Relaxed structures from a DFT study of these cases, among others:
- the reaction O(surface) + H2S(g) → S(surface) + H2O(g) on initially bare bixbyite In2O3(111), after replacing 0.6 O per nm² by S
- the reaction O(surface) + 1/2 S2(g) → S(surface) + 1/2 O2(g) on initially bare bixbyite In2O3(111), after replacing 0.6 O per nm² by S
- the reaction O(surface) + H2S(g) → S(surface) + H2O(g) on initially bare bixbyite In2O3(111), after replacing 1.7 O per nm² by S
- the reaction O(surface) + 1/2 S2(g) → S(surface) + 1/2 O2(g) on initially bare bixbyite In2O3(111), after replacing 1.7 O per nm² by S
- the reaction O(surface) + H2S(g) → S(surface) + H2O(g) on initially bare bixbyite In2O3(111), after replacing 3.4 O per nm² by S
- the reaction O(surface) + 1/2 S2(g) → S(surface) + 1/2 O2(g) on initially bare bixbyite In2O3(111), after replacing 3.4 O per nm² by S
- the reaction O(surface) + H2S(g) → S(surface) + H2O(g) on initially bare bixbyite In2O3(111), after replacing 5.1 O per nm² by S
- the reaction O(surface) + 1/2 S2(g) → S(surface) + 1/2 O2(g) on initially bare bixbyite In2O3(111), after replacing 5.1 O per nm² by S

They can include metastable forms and reference structures, such as a clean host or a free molecule. Learned potentials proposed many of the starting structures, and made any amorphous part.

The surface at one coverage (In48O71S), relaxed in r2SCAN+rVV10 with the first 40 atoms held:
120
Lattice="14.3236 0 0 -7.1618 12.4046 0 0 0 27" pbc="T T F"
O -0.072 6.263 2
O 1.769 9.211 2
O -1.705 9.331 2
O 3.417 6.011 2.369
O -3.668 6.436 2.37
O 0.243 12.359 2.369
O 10.505 0.03 2.508
O 8.788 2.981 2.468
O 1.933 3.287 2.508
O 5.347 3.3 2.468
O 7.343 6.12 2.468
O 9.039 9.083 2.508
In -0.003 8.268 2.784
In 6.966 1.944 2.857
In 9.152 5.06 2.857
In 5.36 5.396 2.857
In -1.804 5.543 2.966
In 3.259 8.071 2.965
In -1.463 11.191 2.966
In 10.611 2.016 3.104
In 3.6 2.203 3.105
In 1.517 5.307 3.093
In 7.267 8.181 3.105
In -3.327 8.433 3.094
In 1.802 11.065 3.093
In 0.326 2.225 3.333
In -5.4 11.005 3.333
In 5.066 11.575 3.333
O 1.904 0.682 3.372
O 12.775 1.308 3.37
O 6.798 10.41 3.373
O 5.116 0.781 3.595
O 11.085 4.04 3.595
O 5.277 7.579 3.595
O -0.346 4.232 3.854
O 3.665 9.989 3.854
O -3.326 10.585 3.854
O 1.596 7.308 4.069
O -1.633 7.364 4.07
O 0.03 10.133 4.069
O 7.211 2.204 4.963
O 5.45 5.055 4.977
O 8.796 5.155 4.967
O 10.518 1.816 5.232
O 3.481 2.387 5.237
O 7.484 8.185 5.241
O 1.936 4.871 5.365
O -3.915 8.295 5.367
O 1.976 11.643 5.355
O 0.312 1.992 5.464
O -5.596 11.134 5.464
O 5.282 11.683 5.462
In 2.047 0.823 5.823
In 5.351 1.288 5.758
In 12.585 1.364 5.826
In 10.526 3.986 5.755
In 5.593 7.12 5.775
In 6.849 10.216 5.822
In 0.002 4.137 5.972
In 7.156 4.132 5.996
In -3.582 10.335 5.969
In 3.58 10.343 5.968
In 1.742 6.913 6.111
In -2.046 7.443 6.115
In 0.305 10.455 6.111
In 8.718 1.141 6.188
In 3.788 4.274 6.215
In 8.972 6.974 6.193
O -0.303 6.288 6.486
O 1.872 8.995 6.485
O -1.568 9.53 6.483
O -1.934 3.407 6.574
O 5.178 9.03 6.57
O -3.251 12.374 6.573
O 6.833 0.058 6.708
O 10.856 5.884 6.706
O 3.791 6.452 6.757
O 5.52 3.104 7.028
O 8.865 3.216 6.99
O 7.084 6.061 7.04
O 1.622 0.898 7.865
O 12.729 0.969 7.872
O 7.123 10.557 7.864
O 0.344 4.04 8.087
O -3.842 10.082 8.085
O 3.5 10.705 8.071
O 9.064 0.681 8.326
O 3.235 4.196 8.335
O 9.227 7.495 8.35
In -0.329 6.037 8.62
O 1.523 6.979 8.616
O -1.906 7.581 8.579
In 2.095 9.137 8.617
In -1.771 9.661 8.617
O 0.355 10.264 8.581
In 7.079 0.05 8.839
In 10.751 6.06 8.837
In -3.847 12.22 8.845
In -1.52 2.961 8.856
In 3.579 6.265 8.888
In 5.356 9.616 8.852
In 11.069 0.203 8.975
In 1.792 2.716 8.971
In 8.621 9.507 8.972
In 8.966 2.862 9.091
In 5.157 3.075 9.134
In 7.454 6.378 9.117
In -0.004 0.004 9.159
O 3.795 8.281 9.429
O -1.883 11.583 9.426
O 7.007 2.078 9.487
O -1.918 4.975 9.454
O 9.032 4.962 9.466
O 3.623 1.779 9.601
O 10.908 2.256 9.581
O 6.943 8.359 9.574
O 0.066 2.007 9.943
O -5.464 11.351 9.945
O 5.39 11.467 9.942
S 5.486 5.289 10.261

The surface at one coverage (In48O69S3), relaxed in r2SCAN+rVV10 with the first 40 atoms held:
120
Lattice="14.3236 0 0 -7.1618 12.4046 0 0 0 27" pbc="T T F"
O -0.072 6.263 2
O 1.769 9.211 2
O -1.705 9.331 2
O 3.417 6.011 2.369
O -3.668 6.436 2.37
O 0.243 12.359 2.369
O 10.505 0.03 2.508
O 8.788 2.981 2.468
O 1.933 3.287 2.508
O 5.347 3.3 2.468
O 7.343 6.12 2.468
O 9.039 9.083 2.508
In -0.003 8.268 2.784
In 6.966 1.944 2.857
In 9.152 5.06 2.857
In 5.36 5.396 2.857
In -1.804 5.543 2.966
In 3.259 8.071 2.965
In -1.463 11.191 2.966
In 10.611 2.016 3.104
In 3.6 2.203 3.105
In 1.517 5.307 3.093
In 7.267 8.181 3.105
In -3.327 8.433 3.094
In 1.802 11.065 3.093
In 0.326 2.225 3.333
In -5.4 11.005 3.333
In 5.066 11.575 3.333
O 1.904 0.682 3.372
O 12.775 1.308 3.37
O 6.798 10.41 3.373
O 5.116 0.781 3.595
O 11.085 4.04 3.595
O 5.277 7.579 3.595
O -0.346 4.232 3.854
O 3.665 9.989 3.854
O -3.326 10.585 3.854
O 1.596 7.308 4.069
O -1.633 7.364 4.07
O 0.03 10.133 4.069
O 7.211 2.2 4.955
O 5.454 5.054 4.965
O 8.799 5.156 4.958
O 10.528 1.808 5.239
O 3.473 2.383 5.24
O 7.487 8.196 5.241
O 1.976 11.645 5.35
O 1.935 4.868 5.358
O -3.912 8.297 5.357
O 0.297 1.98 5.47
O -5.6 11.143 5.477
O 5.289 11.684 5.472
In 5.345 1.288 5.757
In 10.529 3.98 5.753
In 5.598 7.118 5.767
In 6.853 10.221 5.843
In 2.03 0.834 5.86
In 12.584 1.344 5.887
In -0.001 4.126 5.971
In 7.159 4.133 5.975
In -3.578 10.338 5.963
In 3.584 10.345 5.967
In 1.737 6.91 6.11
In -2.042 7.447 6.113
In 0.31 10.457 6.107
In 8.715 1.142 6.177
In 3.794 4.278 6.191
In 8.977 6.974 6.175
O -0.307 6.274 6.474
O 1.882 8.998 6.478
O -1.565 9.538 6.47
O -1.944 3.385 6.601
O 5.191 9.023 6.578
O -3.27 12.384 6.587
O 6.822 0.059 6.702
O 10.86 5.879 6.69
O 3.795 6.454 6.738
O 5.531 3.111 7.009
O 8.857 3.22 6.973
O 7.087 6.058 7.024
O 1.593 0.945 7.92
O 7.09 10.581 7.905
O 12.754 0.949 7.967
O 0.333 4.004 8.075
O -3.833 10.08 8.068
O 3.545 10.714 8.062
O 9.049 0.675 8.303
O 3.259 4.209 8.306
O 9.234 7.503 8.318
O -1.896 7.588 8.545
In -0.323 6.027 8.608
O 1.519 6.972 8.579
In 2.104 9.146 8.606
In -1.762 9.659 8.606
O 0.368 10.268 8.562
In 7.078 0.048 8.834
In 10.749 6.085 8.82
In 5.348 9.539 8.843
In -3.819 12.223 8.843
In -1.568 3.004 8.871
In 3.574 6.253 8.869
In 11.005 0.232 9.027
In 1.869 2.777 9.014
In 8.633 9.497 8.959
In 8.934 2.893 9.074
In 5.204 3.094 9.115
In 7.458 6.365 9.099
In -7.113 12.394 9.217
O -1.931 5.018 9.45
O 3.772 8.247 9.416
O -1.866 11.566 9.433
O 3.703 1.773 9.544
O 7.021 2.075 9.494
O 10.858 2.313 9.535
O 9.031 4.983 9.454
O 6.965 8.333 9.55
O -5.406 11.32 9.942
S 5.489 5.292 10.253
S 0.113 2.169 10.628
S 5.272 11.379 10.617

The surface at one coverage (In48O66S6), relaxed in r2SCAN+rVV10 with the first 40 atoms held:
120
Lattice="14.3236 0 0 -7.1618 12.4046 0 0 0 27" pbc="T T F"
O -0.072 6.263 2
O 1.769 9.211 2
O -1.705 9.331 2
O 3.417 6.011 2.369
O -3.668 6.436 2.37
O 0.243 12.359 2.369
O 10.505 0.03 2.508
O 8.788 2.981 2.468
O 1.933 3.287 2.508
O 5.347 3.3 2.468
O 7.343 6.12 2.468
O 9.039 9.083 2.508
In -0.003 8.268 2.784
In 6.966 1.944 2.857
In 9.152 5.06 2.857
In 5.36 5.396 2.857
In -1.804 5.543 2.966
In 3.259 8.071 2.965
In -1.463 11.191 2.966
In 10.611 2.016 3.104
In 3.6 2.203 3.105
In 1.517 5.307 3.093
In 7.267 8.181 3.105
In -3.327 8.433 3.094
In 1.802 11.065 3.093
In 0.326 2.225 3.333
In -5.4 11.005 3.333
In 5.066 11.575 3.333
O 1.904 0.682 3.372
O 12.775 1.308 3.37
O 6.798 10.41 3.373
O 5.116 0.781 3.595
O 11.085 4.04 3.595
O 5.277 7.579 3.595
O -0.346 4.232 3.854
O 3.665 9.989 3.854
O -3.326 10.585 3.854
O 1.596 7.308 4.069
O -1.633 7.364 4.07
O 0.03 10.133 4.069
O 7.216 2.206 4.973
O 5.462 5.048 4.973
O 8.8 5.146 4.973
O 10.512 1.828 5.247
O 3.486 2.382 5.247
O 7.479 8.189 5.248
O 1.942 4.872 5.339
O -3.916 8.283 5.339
O 1.967 11.65 5.339
O 0.308 1.976 5.47
O -5.607 11.145 5.47
O 5.291 11.684 5.47
In 5.35 1.285 5.773
In 10.53 3.991 5.773
In 5.597 7.124 5.773
In 2.031 0.827 5.874
In 12.587 1.345 5.874
In 6.86 10.228 5.873
In 0.008 4.126 5.953
In 7.159 4.133 6.006
In -3.595 10.331 5.954
In 3.579 10.349 5.953
In 1.738 6.913 6.103
In -2.046 7.439 6.103
In 0.301 10.453 6.103
In 8.712 1.146 6.182
In 3.796 4.282 6.182
In 8.97 6.972 6.182
O -0.308 6.271 6.463
O 1.88 9.002 6.463
O -1.579 9.531 6.463
O -1.936 3.383 6.585
O 5.195 9.037 6.584
O -3.267 12.386 6.585
O 6.825 0.054 6.73
O 10.859 5.884 6.73
O 3.793 6.462 6.73
O 5.556 3.096 7.058
O 8.86 3.263 7.058
O 7.063 6.041 7.058
O 1.583 0.871 7.943
O 12.772 0.936 7.944
O 7.122 10.594 7.943
O 0.36 3.982 8.035
O -3.895 10.097 8.035
O 3.527 10.725 8.035
O 9.06 0.698 8.271
O 3.233 4.205 8.271
O 9.185 7.497 8.271
O 1.519 6.978 8.542
O -1.881 7.596 8.541
O 0.354 10.231 8.542
In -0.288 6.007 8.592
In 2.098 9.152 8.592
In -1.818 9.646 8.592
In -1.541 3.013 8.845
In 5.317 9.564 8.844
In -3.784 12.228 8.845
In -3.506 6.199 8.862
In 3.541 6.269 8.862
In -0.043 12.337 8.862
In 11.015 0.222 8.998
In 1.844 2.75 8.998
In 8.618 9.428 8.998
In 9.023 2.839 9.138
In 5.106 3.167 9.138
In 7.349 6.395 9.138
In 7.159 12.403 9.249
O -1.875 5.024 9.414
O 3.744 8.269 9.413
O -1.876 11.512 9.414
O 3.661 1.789 9.524
O 10.939 2.276 9.524
O 6.878 8.336 9.524
S 7.013 1.953 10.303
S 9.121 5.097 10.303
S 5.344 5.351 10.303
S 0.089 2.2 10.626
S -5.304 11.223 10.626
S 5.207 11.381 10.626

The surface at one coverage (In48O63S9), relaxed in r2SCAN+rVV10 with the first 40 atoms held:
120
Lattice="14.3236 0 0 -7.1618 12.4046 0 0 0 27" pbc="T T F"
O -0.072 6.263 2
O 1.769 9.211 2
O -1.705 9.331 2
O 3.417 6.011 2.369
O -3.668 6.436 2.37
O 0.243 12.359 2.369
O 10.505 0.03 2.508
O 8.788 2.981 2.468
O 1.933 3.287 2.508
O 5.347 3.3 2.468
O 7.343 6.12 2.468
O 9.039 9.083 2.508
In -0.003 8.268 2.784
In 6.966 1.944 2.857
In 9.152 5.06 2.857
In 5.36 5.396 2.857
In -1.804 5.543 2.966
In 3.259 8.071 2.965
In -1.463 11.191 2.966
In 10.611 2.016 3.104
In 3.6 2.203 3.105
In 1.517 5.307 3.093
In 7.267 8.181 3.105
In -3.327 8.433 3.094
In 1.802 11.065 3.093
In 0.326 2.225 3.333
In -5.4 11.005 3.333
In 5.066 11.575 3.333
O 1.904 0.682 3.372
O 12.775 1.308 3.37
O 6.798 10.41 3.373
O 5.116 0.781 3.595
O 11.085 4.04 3.595
O 5.277 7.579 3.595
O -0.346 4.232 3.854
O 3.665 9.989 3.854
O -3.326 10.585 3.854
O 1.596 7.308 4.069
O -1.633 7.364 4.07
O 0.03 10.133 4.069
O 7.214 2.203 4.967
O 5.46 5.051 4.967
O 8.804 5.146 4.967
O 10.52 1.828 5.249
O 3.483 2.376 5.249
O 7.475 8.196 5.249
O 1.955 4.873 5.338
O -3.922 8.27 5.338
O 1.959 11.662 5.338
O 0.306 1.976 5.472
O -5.606 11.146 5.472
O 5.292 11.683 5.472
In 5.347 1.287 5.778
In 10.531 3.987 5.778
In 5.6 7.126 5.778
In 2.033 0.827 5.876
In 12.586 1.347 5.877
In 6.858 10.226 5.876
In 0.01 4.125 5.952
In 7.159 4.133 5.989
In -3.596 10.33 5.952
In 3.579 10.35 5.952
In 1.749 6.914 6.103
In -2.051 7.428 6.104
In 0.294 10.463 6.104
In 8.709 1.152 6.182
In 3.802 4.282 6.182
In 8.967 6.967 6.182
O -0.319 6.234 6.446
O 1.917 9.011 6.446
O -1.606 9.559 6.446
O -1.939 3.386 6.616
O 5.194 9.032 6.615
O -3.262 12.387 6.615
O 6.812 0.09 6.773
O 10.834 5.854 6.773
O 3.831 6.455 6.773
O 5.551 3.107 7.041
O 8.852 3.254 7.041
O 7.074 6.039 7.042
O 1.574 0.866 7.941
O 12.781 0.93 7.942
O 7.122 10.604 7.941
O 0.334 3.97 8.04
O -3.893 10.126 8.04
O 3.552 10.708 8.04
O 9.085 0.692 8.266
O 3.216 4.186 8.266
O 9.177 7.522 8.266
O 1.553 6.98 8.363
O -1.896 7.565 8.363
O 0.335 10.26 8.363
In -0.242 6.032 8.588
In 2.054 9.179 8.589
In -1.819 9.594 8.589
In -1.5 2.976 8.863
In -3.541 6.248 8.89
In 3.516 6.215 8.89
In 5.329 9.618 8.862
In -3.838 12.211 8.863
In 0.016 12.343 8.89
In 11.017 0.232 9.002
In 1.852 2.743 9.001
In 8.609 9.425 9.001
In 9.039 2.881 9.122
In 5.135 3.133 9.122
In 7.304 6.387 9.122
In 7.159 12.403 9.257
O 3.675 1.767 9.493
O 10.95 2.299 9.494
O 6.852 8.334 9.493
S 7.062 2.001 10.292
S 9.055 5.116 10.292
S -1.74 5.164 10.258
S 5.36 5.284 10.292
S 3.555 8.316 10.258
S -1.822 11.325 10.258
S 0.147 2.155 10.643
S -5.372 11.195 10.643
S 5.217 11.455 10.643

The surface at one coverage (In48O60S12), relaxed in r2SCAN+rVV10 with the first 40 atoms held:
120
Lattice="14.3236 0 0 -7.1618 12.4046 0 0 0 27" pbc="T T F"
O -0.072 6.263 2
O 1.769 9.211 2
O -1.705 9.331 2
O 3.417 6.011 2.369
O -3.668 6.436 2.37
O 0.243 12.359 2.369
O 10.505 0.03 2.508
O 8.788 2.981 2.468
O 1.933 3.287 2.508
O 5.347 3.3 2.468
O 7.343 6.12 2.468
O 9.039 9.083 2.508
In -0.003 8.268 2.784
In 6.966 1.944 2.857
In 9.152 5.06 2.857
In 5.36 5.396 2.857
In -1.804 5.543 2.966
In 3.259 8.071 2.965
In -1.463 11.191 2.966
In 10.611 2.016 3.104
In 3.6 2.203 3.105
In 1.517 5.307 3.093
In 7.267 8.181 3.105
In -3.327 8.433 3.094
In 1.802 11.065 3.093
In 0.326 2.225 3.333
In -5.4 11.005 3.333
In 5.066 11.575 3.333
O 1.904 0.682 3.372
O 12.775 1.308 3.37
O 6.798 10.41 3.373
O 5.116 0.781 3.595
O 11.085 4.04 3.595
O 5.277 7.579 3.595
O -0.346 4.232 3.854
O 3.665 9.989 3.854
O -3.326 10.585 3.854
O 1.596 7.308 4.069
O -1.633 7.364 4.07
O 0.03 10.133 4.069
O 7.221 2.208 4.964
O 5.461 5.043 4.964
O 8.796 5.149 4.964
O 10.53 1.834 5.245
O 3.483 2.365 5.245
O 7.466 8.202 5.245
O 1.94 4.86 5.327
O -3.925 8.291 5.327
O 1.978 11.654 5.327
O 0.285 1.971 5.487
O -5.6 11.167 5.488
O 5.307 11.667 5.487
In 5.354 1.281 5.773
In 10.532 3.997 5.773
In 5.592 7.122 5.773
In 2.028 0.848 5.915
In 12.57 1.332 5.916
In 6.88 10.22 5.915
In -0.008 4.12 5.959
In 7.159 4.133 5.988
In -3.592 10.347 5.959
In 3.593 10.338 5.959
In 1.742 6.901 6.093
In -2.059 7.441 6.094
In 0.309 10.463 6.093
In 8.721 1.146 6.161
In 3.791 4.274 6.161
In 8.966 6.98 6.161
O -0.335 6.227 6.43
O 1.932 9.001 6.43
O -1.604 9.577 6.43
O 3.904 0.008 6.665
O 12.359 3.377 6.665
O 5.214 9.015 6.665
O 6.826 0.093 6.76
O 10.825 5.865 6.76
O 3.827 6.443 6.76
O 5.55 3.096 7.037
O 8.863 3.259 7.037
O 7.065 6.045 7.037
O 1.612 0.931 7.993
O 12.706 0.93 7.993
O 7.159 10.539 7.992
O 0.295 3.987 8.057
O -3.859 10.152 8.057
O 3.557 10.666 8.057
O 9.142 0.695 8.215
O 3.191 4.136 8.215
O 9.146 7.569 8.215
O 1.549 6.955 8.321
O -1.916 7.582 8.321
O 0.359 10.269 8.321
In -0.265 6.059 8.575
In 2.042 9.146 8.575
In -1.785 9.601 8.575
In -1.525 2.995 8.902
In 3.497 6.179 8.876
In -3.562 6.282 8.876
In 5.326 9.587 8.902
In -3.809 12.224 8.903
In 0.057 12.344 8.876
In 10.999 0.126 9.085
In 1.769 2.812 9.085
In 9.005 2.88 9.108
In 5.15 3.162 9.108
In 7.322 6.359 9.108
In 8.71 9.463 9.084
In 7.159 12.403 9.331
S 7.069 1.989 10.256
S 9.062 5.128 10.256
S -1.735 5.254 10.272
S 5.347 5.284 10.256
S 3.474 8.275 10.272
S -1.747 11.277 10.272
S 3.636 1.827 10.411
S 10.918 2.236 10.411
S 6.923 8.338 10.41
S 0.041 2.164 10.685
S -5.311 11.283 10.685
S 5.262 11.358 10.685

The surface at one coverage (In48O54S18), relaxed in r2SCAN+rVV10 with the first 40 atoms held:
120
Lattice="14.3236 0 0 -7.1618 12.4046 0 0 0 27" pbc="T T F"
O -0.072 6.263 2
O 1.769 9.211 2
O -1.705 9.331 2
O 3.417 6.011 2.369
O -3.668 6.436 2.37
O 0.243 12.359 2.369
O 10.505 0.03 2.508
O 8.788 2.981 2.468
O 1.933 3.287 2.508
O 5.347 3.3 2.468
O 7.343 6.12 2.468
O 9.039 9.083 2.508
In -0.003 8.268 2.784
In 6.966 1.944 2.857
In 9.152 5.06 2.857
In 5.36 5.396 2.857
In -1.804 5.543 2.966
In 3.259 8.071 2.965
In -1.463 11.191 2.966
In 10.611 2.016 3.104
In 3.6 2.203 3.105
In 1.517 5.307 3.093
In 7.267 8.181 3.105
In -3.327 8.433 3.094
In 1.802 11.065 3.093
In 0.326 2.225 3.333
In -5.4 11.005 3.333
In 5.066 11.575 3.333
O 1.904 0.682 3.372
O 12.775 1.308 3.37
O 6.798 10.41 3.373
O 5.116 0.781 3.595
O 11.085 4.04 3.595
O 5.277 7.579 3.595
O -0.346 4.232 3.854
O 3.665 9.989 3.854
O -3.326 10.585 3.854
O 1.596 7.308 4.069
O -1.633 7.364 4.07
O 0.03 10.133 4.069
O 5.517 5.011 4.936
O 7.261 2.162 4.99
O 8.869 5.139 5.053
O 10.515 1.88 5.227
O 3.476 2.363 5.243
O 7.497 8.154 5.229
O 1.948 4.897 5.335
O -3.914 8.26 5.346
O 1.937 11.623 5.262
O 0.342 1.996 5.474
O -5.652 11.113 5.485
O 5.275 11.73 5.459
In 5.621 7.127 5.741
In 5.327 1.287 5.761
In 12.595 1.412 5.835
In 10.646 4.093 5.785
In 6.782 10.182 5.81
In 1.997 0.796 5.921
In 7.162 4.141 6.014
In 0.056 4.16 6.003
In -3.638 10.286 6.002
In 3.556 10.389 5.991
In 3.817 4.269 6.126
In 1.813 6.938 6.119
In -2.045 7.382 6.072
In 0.254 10.338 6.095
In 8.805 1.083 6.152
In 8.945 7.005 6.273
O 5.073 9.042 6.334
O -1.86 3.475 6.454
O -3.277 12.345 6.537
O -0.308 6.328 6.607
O 1.825 9.042 6.611
O 3.905 6.409 6.685
O -1.589 9.359 6.733
O 5.573 3.082 6.986
O -3.426 6.003 6.962
O 7.009 6.032 7.11
S 6.91 0.004 7.39
S 9.012 3.163 7.621
O 1.605 0.853 8.01
O 0.396 3.987 8.119
O -3.955 10.144 8.079
O 3.325 4.128 8.198
S 12.501 0.913 8.27
O 1.847 6.806 8.279
O 8.975 7.486 8.316
S 7.016 10.253 8.327
S 2.917 11.338 8.355
In -0.017 6.077 8.726
In 3.733 6.147 8.803
In 1.974 9.09 8.833
In -3.738 12.215 8.839
In -2.072 9.476 8.902
In 1.965 2.739 8.992
In 5.233 3.065 9.047
In 10.613 6.294 9.133
In -1.317 3.037 9.239
In 7.336 6.386 9.226
O 3.782 1.743 9.469
O -1.931 11.386 9.639
In 0.174 0.066 9.72
In -5.291 9.304 9.667
S -0.09 8.429 9.874
In 9.004 2.927 10.163
S -1.742 5.206 10.205
In -0.14 12.056 10.22
S 5.421 5.171 10.283
In 5.606 9.446 10.252
S 3.591 8.133 10.41
S 6.824 2.024 10.736
S 9.004 5.253 10.713
S -3.273 8.208 10.652
In 3.476 12.184 10.729
S 0.465 2.34 10.892
S -5.035 11.482 10.886
S 7.346 8.036 11.129
S 10.989 2.143 11.19
S 1.497 11.063 11.627
S 5.653 11.482 11.566
